DFT results

Li3MgO (#166); PBEsol+SOC; computed energy band gap: 0.0 eV